DFT results

Task: estimate the r2SCAN+rVV10 result for BiSe3Y4 [Pm-3m, cubic].
Answer: ratio of the second-greatest to the greatest of the three principal plasma energies 1, share of sunlight that a flat surface absorbs 47 %, transmittance of daylight through a film 200 nm thick 2 %, plasmonic quality −ε1/ε2 at 555 nm 0.00, reflectance at 555 nm 14 % and contrast of the reflectance between polarisations at 555 nm 0 points